{"formula": "Y4Pd15In", "sg": "P4/mmm", "xc": "r2SCAN meta-GGA", "Vzz(In) [×10²¹ V/m²]": -1.60, "indium electric field gradient (EFG) asymmetry parameter": 0.00, "In NQCC (absolute value) [MHz]": 29.9, "highest pure quadrupole resonance frequency of indium [MHz]": 4.98}
{"formula": "NiPd3Te8", "sg": "C2/m", "xc": "r2SCAN+rVV10", "ρλ along the worst axis [×10⁻¹⁶ Ω m²]": 17.0}
{"formula": "MgCd2ZnSe4", "sg": "I-4", "xc": "GW (G0W0@r2SCAN)", "calculated band gap [eV]": 2.58}
{"formula": "Ag5Au6Bi", "sg": "Immm", "xc": "r2SCAN meta-GGA", "Vzz(Bi) [×10²¹ V/m²]": 15.7, "bismuth electric field gradient (EFG) asymmetry parameter": 0.80, "Bi NQCC (absolute value) [MHz]": 160, "highest pure quadrupole resonance frequency of bismuth [MHz]": 25.2}
{"formula": "Li2Al2Si3O10·2H2O", "sg": "Fdd2", "xc": "r2SCAN meta-GGA", "shortest H–O bond length [Å]": 0.97, "shortest Si–O bond length [Å]": 1.61, "shortest Al–O bond length [Å]": 1.74, "shortest Li–O bond length [Å]": 2.08}
{"formula": "YMg2Au3", "sg": "P-3m1", "xc": "r2SCAN meta-GGA", "N(EF) with SOC [per eV per atom]": 0.41}
{"formula": "Hf3CoSi3", "sg": "C2/m", "xc": "r2SCAN meta-GGA", "N(EF) with SOC [per eV per atom]": 0.36, "cohesive energy including spin-orbit coupling [eV atom⁻¹]": 6.08}
{"formula": "TlGdP4O12", "sg": "C2/c", "xc": "r2SCAN meta-GGA", "ΔEf [eV atom⁻¹]": -2.52}